First-principles data

Compound & Method & Remark & Refractive index at 633 nm \\
\hline
glassy Sn0.33In0.3Zn0.26Ga0.11O1.53 & r²SCAN with HSE06's shift & a learned potential made the glass & 2.074 \\
glassy In0.56Al0.19Zn0.19Ga0.06O1.41 & r²SCAN with HSE06's shift & a learned potential made the glass & 2.011 \\
amorphous Zn39In37Sn24 oxide & r²SCAN with HSE06's shift & a learned potential made the glass & 2.115 \\
glassy In0.45Sn0.32Al0.23O1.66 & r²SCAN with HSE06's shift & a learned potential made the glass & 2.008 \\